Within ωB97X-D3(BJ), the gas-phase ligand exchange Ta((CH3)3CN)(N(CH3)2)3 + Al(CH3)3 → Ta((CH3)3CN)(N(CH3)2)2(CH3) + Al(N(CH3)2)(CH3)2 is found to have a length of the reacting Ta–N bond in the first reactant of 2.00 Å, a Ta–N Mayer bond order in the first reactant (reacting bond) of 1.06, a Hirshfeld partial charge on the Ta atom of the first reactant of 0.67 e, a separation between the Al and C atoms of the second reactant's reacting bond of 1.96 Å, a MBO(Al–C) for the reacting bond in the second reactant of 1.05 and a net atomic charge of Al in the second reactant from Hirshfeld analysis of 0.59 e.
the transition state of the gas-phase protolysis Ta(N(CH3)2)5 + H2O2 → Ta(N(CH3)2)4(OOH) + HN(CH3)2 (singlet reaction channel) was studied in ωB97X-D3(BJ), where its length of the breaking Ta–N bond equals 2.24 Å, its Ta-N Mayer bond order (breaking bond) equals 0.59, its length of the breaking H–O bond equals 1.23 Å, its H-O Mayer bond order (breaking bond) equals 0.53, its length of the developing tantalum–oxygen bond equals 2.33 Å and its Mayer bond order of the incipient Ta···O bond equals 0.47.
Within ωB97X-D3(BJ), the gas-phase reaction (C5H5)Ta(CO)4 + N2H4 → Ta(NH2NH)(CO)4 + C5H6 is found to have a r_Ta–N (new bond in product 1) of 2.02 Å, a MBO(Ta–N) for the new bond in the first product of 1.38, a first product's Hirshfeld charge on tantalum of 0.28 e, a new H–C bond length in the second product of 1.11 Å and a Mayer bond order of the new H-C bond in the second product of 0.92.